[vdW-DF-cx] Y2Cu3Zn (R-3m): average DOS within approximately ±0.2 eV of the Fermi level = 0.696 states/eV per atom
[DD-RSH-CAM] AgCd₂AlTe₄ (I-42m, No. 121): computed band gap E_g = 1.98 eV
[WC] yttrium oxytelluride (Y₂O₂Te) (I4/mmm, No. 139), -0.8% biaxial strain in the (110) plane: computed direct band gap = 2.215 eV
[r²SCAN+rVV10] SnB2TiO6 (R-3), +1.6% biaxial strain in the (11-20) plane: E(ε) − E(0) = 4.012 meV atom⁻¹, mean in-plane stress σ_∥ (positive = tensile) = 3.572 GPa
[PBEsol] ordered In₀.₂₅Ga₀.₂₅Al₀.₅P (Cm, No. 8): static dielectric constant ε_0 = 11.9
[MS-B86bl] TaPtCoAl (P4mm, No. 99): atomic volume = 13.7 A^3/atom
[rVV10] Sc₂O₂Se (P-3m1, No. 164), -2% uniaxial strain along [0001] (remark: without LO-TO splitting): highest Γ-point phonon frequency = 493 1/cm
[PBEsol0] ordered CdSe₀.₅Te₀.₅ (R3m, No. 160): computed direct band gap = 1.558 eV
[rSCAN] PdAl₂ (P-62m, No. 189) (remark: doubtful: it includes the strain energy of another functional's geometry): formation energy from the elements = -0.59 eV per atom
[PBEsol] VAu (P4/nmm), at 16 GPa: atomic volume = 14.0 A^3/atom
[PET-OMAD-S (machine-learned potential)] ZrWTi₂Si₄ (Pm, No. 6): atomic volume = 15.0 A^3/atom
[r2SCAN] Cs₂Mg₂SnTe₄ (C2/m, No. 12): atomic volume = 38.7 A^3/atom
[PBEsol] FeB-type hafnium monosilicide, +2.25% shear strain between [010] and [100]: lowest zone-center optical phonon frequency (negative if imaginary) = 109.2 1/cm
[r2SCAN] MgCd3S3Se (P3m1), +2.4% biaxial strain in the (0001) plane: E(ε) − E(0) = 8.103 meV atom⁻¹, mean in-plane stress σ_∥ (positive = tensile) = 2.071 GPa
[PBEsol] CaZn2Al2 (I4/mmm): average DOS within approximately ±0.2 eV of the Fermi level = 0.349 states/eV per atom, intraband plasma frequency ω_p (isotropic average) = 6.263 eV, ω_p (basal plane) = 6.376 eV, ħω_p,c = 6.029 eV, direction-averaged ρλ = 11.60 10⁻¹⁶ Ω m², in-plane ρ_0 × λ (⊥ c) = 11.38 10⁻¹⁶ Ω m²
[rev-vdW-DF2] Au₂ZnGeTe₄ (I-42m, No. 121): average DOS within approximately ±0.2 eV of the Fermi level = 0.325 states/eV per atom
[QSGW] ordered MgSe₀.₅Te₀.₅ (P3m1, No. 156): computed direct band gap = 3.729 eV
[HSEsol+SOC] Ca2AuZn3 (R-3m): average DOS within approximately ±0.2 eV of the Fermi level = 0.457 states/eV per atom
[HSE12] Ag₂CdSiSSe₃ (Cm, No. 8): electron band mass = 0.17 m₀
[rVV10] Ta₃ZrC₄ (P-6m2, No. 187): computed band gap E_g = 0.00 eV
[PET-OMat-S (machine-learned potential)] ZrNbSi2 (P21/m): formation energy from the elements = -0.75 eV per atom
[HSE06] CaSF (C2/m, No. 12): atomic volume = 17.9 A^3/atom
[HSE06+D3] TeS2 (R-3m), +2.4% uniaxial strain along [11-20]: c = 18.34 Å, density = 4.156 g/cc, mean distance to the closest neighbouring atom = 2.652 Å, distance from sulfur to the closest atom in its first coordination shell = 2.652 Å, largest S–ligand distance in the first coordination shell = 2.665 Å, mean transverse strain ε_trans = -0.631 %
[TPSS] CaFe₂Si₂ (I4/mmm, No. 139), -2% uniaxial strain along [100]: magnetic moment per atom = 0.64 Bohr magnetons per atom
[r2SCAN] YScSe2 (Cm): computed band gap E_g = 0.00 eV
[PBEsol] ordered RbAuSe₀.₅Te₀.₂₅S₀.₂₅ (Imm2, No. 44), at 2 GPa: atomic volume = 29.1 A^3/atom
[r2SCAN] Ti₃ReNi₂ (P4/mmm, No. 123): average DOS within approximately ±0.2 eV of the Fermi level = 1.024 states/eV per atom
[PBEsol] ZrCu₂Ga (Fm-3m, No. 225): compression modulus = 144 GPa
[PBEsol] SnGe4C (I-4m2), at 2 GPa: average DOS within approximately ±0.2 eV of the Fermi level = 0.246 states/eV per atom
[HSE06] BaCuGe₃ (I4mm, No. 107): formation energy from the elements = -0.35 eV per atom
[PET-OMat-S (machine-learned potential)] tetragonal germanium(IV) oxide, -1% uniaxial strain along [110]: E(ε) − E(0) = 1.170 meV atom⁻¹, σ (uniaxial, tension positive) = -3.841 GPa
[PBEsol] LiAgB2S4 (I-4) (remark: without LO-TO splitting): highest Γ-point phonon frequency = 671 1/cm